{"compound": "ordered GeS0.25Se1.75", "space_group": "C2, monoclinic", "system": "+0.5% biaxial strain in the (010) plane", "method": "r2SCAN+D3(BJ)", "mean electron mass [m_e]": 1.41}
{"compound": "PbO", "space_group": "Cmc2_1, orthorhombic", "system": "on the lattice of SnO", "method": "LDA", "mean electron mass [m_e]": 0.26}
{"compound": "α-TiNBr", "space_group": "Pmmn", "system": "+1.5% biaxial strain in the (001) plane, other dimensions held", "method": "LDA+U", "remark": "doubtful", "mean electron mass [m_e]": 0.40}
{"compound": "ordered CdTe0.5Se0.5", "space_group": "Cm, monoclinic", "system": "-1.5% uniaxial strain along [010]", "method": "GGA-PBE", "mean electron mass [m_e]": 0.05}
{"compound": "Cu2GaScO4", "space_group": "P-3m1", "method": "GGA-PBEsol", "mean electron mass [m_e]": 0.47}
{"compound": "ordered SrZr0.5Hf0.5O3", "space_group": "P4/mmm, tetragonal", "system": "at 4 GPa", "method": "revPBE", "mean electron mass [m_e]": 0.50}
{"compound": "ordered In0.625Ga0.375Se", "space_group": "C2, monoclinic", "method": "GGA-PBEsol", "mean electron mass [m_e]": 0.29}
{"compound": "Sr2SiN2Cl2", "space_group": "C2/m", "method": "r2SCAN+rVV10", "mean electron mass [m_e]": 0.46}
{"compound": "ScAlO3", "space_group": "Pm-3m, cubic", "method": "r²SCAN", "mean electron mass [m_e]": 0.64}
{"compound": "ordered ZnS0.25Se0.5Te0.25", "space_group": "Pmm2, orthorhombic", "system": "+1% uniaxial strain along [100]", "method": "GGA-PBE", "mean electron mass [m_e]": 0.11}
{"compound": "Hf2ZrO6", "space_group": "I4/mmm", "system": "at 4 GPa", "method": "GGA-PBEsol", "mean electron mass [m_e]": 0.87}
{"compound": "ordered InAl0.5Ga0.5S3", "space_group": "R3, rhombohedral", "method": "r²SCAN", "mean electron mass [m_e]": 0.12}
{"compound": "Ga3PAs2", "space_group": "P3m1, trigonal", "method": "WC", "mean electron mass [m_e]": 0.05}
{"compound": "ZnIn2SiO6", "space_group": "I4/m, tetragonal", "method": "LDA", "mean electron mass [m_e]": 0.30}
{"compound": "ordered Ga0.75Al0.25N", "space_group": "R-3m, rhombohedral", "system": "+1.5% biaxial strain in the (0001) plane", "method": "r2SCAN+D3(BJ)", "mean electron mass [m_e]": 0.26}
{"compound": "KLa2TaO6", "space_group": "P4mm, tetragonal", "method": "GGA-PBE", "mean electron mass [m_e]": 0.46}
{"compound": "LiSrGaP2", "space_group": "I-4m2", "method": "GGA-PBEsol", "mean electron mass [m_e]": 0.31}
{"compound": "Al4N3P", "space_group": "Pm, monoclinic", "method": "GGA-PBE", "mean electron mass [m_e]": 0.24}
{"compound": "SnWO5", "space_group": "Amm2, orthorhombic", "method": "r²SCAN", "remark": "doubtful: the gap is so narrow that the bands may be inverted", "mean electron mass [m_e]": 0.29}
{"compound": "Mg2SiO4", "space_group": "P-3m1", "method": "LDA", "mean electron mass [m_e]": 0.42}
{"compound": "Na6S5O", "space_group": "P31m, trigonal", "system": "+1.2% biaxial strain in the (0001) plane", "method": "mBJ", "mean electron mass [m_e]": 0.42}
{"compound": "GaAl2P3", "space_group": "I-4m2", "system": "-1% biaxial strain in the (100) plane", "method": "rSCAN", "mean electron mass [m_e]": 0.34}
{"compound": "WSTe", "space_group": "R3m, rhombohedral", "method": "PBE+D3(BJ)", "mean electron mass [m_e]": 0.44}
{"compound": "ordered Hf0.5Zr0.5O2", "space_group": "P4/mmm, tetragonal", "system": "at 2 GPa", "method": "GGA-PBE", "remark": "doubtful", "mean electron mass [m_e]": 0.86}
{"compound": "Na2Ba2H3F3", "space_group": "P-4m2, tetragonal", "system": "at 6 GPa", "method": "PBEsol+D3(BJ)", "mean electron mass [m_e]": 0.89}
{"compound": "HfGe2SiO8", "space_group": "Cmmm", "method": "GGA-PBE", "mean electron mass [m_e]": 0.34}
{"compound": "CdTeO4", "space_group": "F-43m, cubic", "system": "at 1.5 GPa", "method": "r2SCAN+rVV10", "mean electron mass [m_e]": 0.35}
{"compound": "ordered Cs0.6Rb0.4Br0.4I0.6", "space_group": "I4/mmm, tetragonal", "system": "+2.4% uniaxial strain along [001], other dimensions held", "method": "GGA-PBE", "mean electron mass [m_e]": 0.35}
{"compound": "ordered Mg0.5Zn0.5GeO2", "space_group": "P3m1, trigonal", "system": "on the lattice of MgCd2ZnO4", "method": "GGA-PBEsol", "mean electron mass [m_e]": 0.61}
{"compound": "MgZn2O3", "space_group": "Imm2, orthorhombic", "method": "GGA-PBE", "mean electron mass [m_e]": 0.23}
{"compound": "ScAlSi2O7", "space_group": "C2, monoclinic", "method": "LDA", "mean electron mass [m_e]": 1.54}
{"compound": "1T-SnSSe", "system": "+1% biaxial strain in the (0001) plane, other dimensions held", "method": "PBEsol+D3(BJ)", "mean electron mass [m_e]": 0.27}